Calculated properties

compound	system	functional	remark	2D in-plane polarisation [pC/m]	metal-ion effective charge averaged over its polar off-centering [e]
SnS-type monolayer of Si₂STe (Si and S above, Si and Te below)	structural relaxation initialized in a polar state	r2SCAN	not checked against measurements; the polarization's branch is taken from another method; another form is lower than the polar one	576	4.4
an SnS-type monolayer of SiGeSe2 (Si and Se above, Ge and Se below)	relaxed from a polar start	r2SCAN	not checked against measurements; the polarization's branch is taken from another method; another form is lower than the polar one	564	4.2
1L SnSiSSe (SnS-type, top Si/S, bottom Sn/Se)	structural relaxation initialized in a polar state	LDA	not checked against measurements; the polarization's branch is taken from another method; another form is lower than the polar one	459	4.5